KRbCl₂ (R3̄m, rhombohedral), (112̄0)-oriented surface, 6.8 Å slab / PBE+D3(BJ) / ionisation energy 5.56 eV
indium antimonide (Pa3̄, cubic), (001)-oriented surface, 11.9 Å slab / DFT-PBE / ionisation energy 4.27 eV [experiment: InSb (F-43m): ionisation energy 4.9 eV]
CdZnS2 (P3m1), (11-20) surface, 3.9 Å film / RPBE / ionisation energy 6.15 eV
diamond-cubic germanium, (111)-oriented surface, hydrogen-terminated film, 16.4 Å thick / DFT-PBE / ionisation energy 4.29 eV
MoHfN₂O₂ (C2/m, monoclinic), (110)-oriented surface, 11.2 Å slab / r2SCAN+rVV10 / ionisation energy 6.21 eV
roquesite (copper indium sulfide), (110)-oriented surface, 5.9 Å slab / DFT-r2SCAN / ionisation energy 5.35 eV [experiment: CuInS2 (I-42d): ionisation energy 5.05 eV]
YGaAlN3 (P21), (100) surface, 15.3 Å film / DFT-PBE / ionisation energy 3.78 eV
Ga₃AsN₂ (Cmc2₁, orthorhombic), (010)-oriented surface, 8.9 Å slab / DFT (LDA) / ionisation energy 5.41 eV
TiZrPbSrO₆ (I4̄, tetragonal), (100)-oriented surface, 8.6 Å slab / DFT-PBE / ionisation energy 5.81 eV
α-quartz silica (P3₂21, trigonal), (0001)-oriented surface, 9.1 Å slab / DFT-PBE / ionisation energy 8.36 eV [experiment: SiO2 (amorphous): ionisation energy 9.4 eV]
GaAlPSb (R3m), (11-20) surface, 8.3 Å film / HSE06@PBE / ionisation energy 5.29 eV
4H-silicon carbide, (101̄0)-oriented surface, hydrogen-terminated film, 5.3 Å thick / rev-vdW-DF2 / ionisation energy 5.31 eV
ZnMgO₂ (R3m, rhombohedral), (112̄0)-oriented surface, 8.2 Å slab / DFT-PBE / ionisation energy 5.51 eV
Ga₂TeSe, atomically thin sheet / HSE06@PBE (remark: doubtful) / ionisation energy 5.82 eV
GeSiO₄ (P2₁/c, monoclinic), (010)-oriented surface, 8.6 Å slab / PBE+D3(BJ) / ionisation energy 8.54 eV
ScSbSeTe₂, neutral antisite tellurium on the antimony sublattice (TeSb) in a sheet, calculated in a cell of 35 atoms / DFT-r2SCAN (remark: doubtful) / ionisation energy 5.01 eV
CdPbTe₂ (R3m, rhombohedral), atomically thin sheet, 1L nanosheet / vdW-DF-cx (remark: doubtful) / ionisation energy 5.58 eV
ZrHfO4 (P21/m), (010) surface, 5.2 Å film / DFT-PBEsol / ionisation energy 5.41 eV
InP, (110) film, about 8 Å thick / DFT-PBEsol / ionisation energy 5.23 eV
alpha-cristobalite GeO2 (P41212), (001) surface, 7.3 Å film / HSE06@PBE / ionisation energy 9.52 eV
HgTe (F-43m), (110) surface, 13.8 Å film / DFT-r2SCAN / ionisation energy 5.08 eV [experiment: HgTe (F-43m): ionisation energy 5.5 eV (photoelectric threshold)]
anticotunnite sodium sulfide, (001)-oriented surface, 16.6 Å slab / DFT-PBE / ionisation energy 3.96 eV
Sr2MgWO6 (I4/m), (100) surface, 8.2 Å film / DFT-r2SCAN / ionisation energy 5.53 eV
aluminum monoxycarbide (P6̄m2, hexagonal), (112̄0)-oriented surface, 6.9 Å slab / r2SCAN+rVV10 / ionisation energy 5.41 eV
zinc-blende gallium arsenide, (110)-oriented surface, 4.1 Å slab / HSE06@PBE / ionisation energy 5.62 eV [experiment: ionisation energy 5.4 eV (single crystal, (110) face, cleaved surface, photoelectric yield spectra)]
brannerite-type CdV2O6 (C2/m), (010) surface, 5.3 Å film / DFT-PBE / ionisation energy 7.01 eV
BiSbSeTe₂, neutral tellurium-site vacancy (VTe) (next to 3 Sb) in a sheet, calculated in a cell of 35 atoms / DFT-HSE06 (remark: doubtful) / ionisation energy 4.89 eV
yttrium niobate (P2/c, monoclinic), (001)-oriented surface, 10.6 Å slab / DFT-PBE / ionisation energy 7.20 eV
barium chloride, (110) surface slab, approximately 10 Å thick, with Ca on the outermost Ba sites / HSE06@PBE / ionisation energy 7.55 eV
Zn₆TeS₂Se₃ (C2, monoclinic), (100)-oriented surface, 6.0 Å slab / DFT-PBEsol / ionisation energy 5.41 eV
AlN (Fm-3m), (110) surface, 8.6 Å film / PBE+D3(BJ) / ionisation energy 4.49 eV [experiment: AlN (P63mc): ionisation energy 9.5 eV (air-exposed epitaxial film, unchanged after sputter and anneal, synchrotron ARUPS)]
MoWTe₄ (Cm, monoclinic), atomically thin sheet, 1L nanosheet / DFT (LDA) / ionisation energy 5.03 eV